First-principles data

Q: What does r²SCAN+rVV10 give for a Ga dangling bond (backed by three N) near the interface of SiO2 on the polar faces of GaN (0.7 Å into the GaN from interface 1, the Ga face, (0001), of GaN against SiO2, total charge 0, reaction: Ga-H + HF → Ga-F + H2) (remark: one path at one site in one model; the H2 is bound to the site; an end point may not be fully relaxed; the path dips below its end; not checked against measurements)?
A: The energy of the final configuration relative to an isolated uncharged passivated centre and one HF molecule in vacuum is -1.04 eV.

Task: estimate the HSE06 + Boltzmann transport with a constant mean free path result for YPd2Si [Pnma] (r²SCAN geometry, cell setting with c < b < a) (remark: not checked against measurements).
Answer: transverse orbital magnetoresistance ratio averaged over three axes for field times mean free path of 100 T nm 2.4 %, transverse orbital magnetoresistance ratio averaged over three axes for field times mean free path of 1000 T nm 68 %, orbital Δρ∥/ρ0 averaged over three axes at Bℓ = 100 T·nm 0.88 % and orbital Δρ∥/ρ0 averaged over three axes at Bℓ = 1000 T·nm 15 %

Task: estimate the RPBE//rev-vdW-DF2 result for the decomposition of surface-bound C2H2 to 2 surface-bound CH fragments on the Ir(111) facet.
Answer: activation barrier relative to the adsorbed reactant 0.66 eV and ETS relative to the gas-phase reactant -1.65 eV

Q: What does r²SCAN+rVV10 give for fluorinated bixbyite In2O3(111), with 3.4 bridging F per nm², after adsorbing 4.5 HF per nm² (1.78 nm² cell) (remark: a rebuilt layer, which a real surface needn't reach)?
A: The Ev of the slab's upper half relative to E_vac is -7.69 eV and the CBM of the slab's upper half vs. vacuum is -5.79 eV.

Q: What does HSE06 on r²SCAN geometries give for a Zn atom (bonded to 4 O at 1.93 to 2.02 Å) in amorphous In-Ga-Zn-O (In:Ga:Zn = 4:2:3) (defect-free, melt-quenched sample 6) (remark: such values missed their lab check; a learned potential made the glass; the sign means little, as η is near 1)?
A: The nuclear quadrupole coupling constant C_Q of ⁶⁷Zn is -14.5 MHz.

Q: What does r²SCAN on HSE06 geometries give for the F-vacancy pair (F_i–Vac_Ge) in zincblende SiGe [F-43m] (an ordered alloy, charge -1, spin 1, about Cs symmetry, nucleus: Si with 4 Ge at 2.40 to 2.41 Å, 2.41 Å from the atom with the most spin, mean of 2 alike) (remark: the isotropic part lacks core polarization)?
A: The ²⁹Si isotropic hf coupling (Axx + Ayy + Azz)/3 is -11.8 MHz and the ²⁹Si anisotropic HFCC A_aniso (A∥ = A_iso + 2A_aniso) is -2.58 MHz.

Task: estimate the rev-vdW-DF2 result for adsorbed Zn atom on Rh(111).
Answer: ΔZPE of adsorption 0.02 eV, net atoms-in-molecules (AIM) charge of the adsorbate 0.32 e, change in work function due to adsorption of one adsorbate per 1.01 nm² -0.42 eV and highest harmonic wavenumber of the adsorbate 174 cm⁻¹

Q: What does RPBE ΔSCF on r²SCAN+rVV10 geometries give for a surface Cu atom (bonded to 9 Cu, and to Cl and Sn of the adsorbate; level with the adsorbate-free surface's top heavy atom) beside reacted SnCl4 (split into Cl2Sn (on Cu) and 2 × Cl (on Cu)) on bare Cu(111) slab (coverage 1.14 × 10¹⁴ cm⁻²) (remark: its lab check passed, but had no case like this; other products may be lower)?
A: The Cu 2p3/2 binding energy (referenced to the Fermi level, calibrated to one measured line) is 932.91 eV and the copper 2p3/2 core-electron binding energy shift (ΔCEBE) from the same level in the substrate is 0.10 eV.